Crystal  Space group  System  Method  Remark  Result
ordered W₀.₅Mo₀.₅Si₂  C2/m  (100) facet, film thickness 7.8 Å  PET-OMat-S (machine-learned potential)  -  surface formation energy 2.2 J/m2
Co₂PtNiAl₄  P4/mmm  (110) facet, film thickness 4.0 Å  DFT-PBEsol  -  mean distance to the closest neighbouring atom 2.469 Å; distance between the top and bottom atomic planes of the slab 2.125 Å; shortest nearest-neighbor distance 2.449 Å
K₂PbSiTe₄  C2/m  (010) facet, film thickness 10.5 Å  DFT-PBE  -  surface formation energy 0.0 J/m2
AuCuSn₂  Imm2  -  PET-OMat-S (machine-learned potential)  without LO-TO splitting  highest Γ-point phonon frequency 213 1/cm